1. Li4H16AsP3C4O12 (space group P1): SCAN+rVV10 (remark: doubtful: it includes the strain energy of another functional's geometry) energy of mixing from LiH4PCO3 and LiH4AsCO3 in the P21/c structure 0.522 meV/atom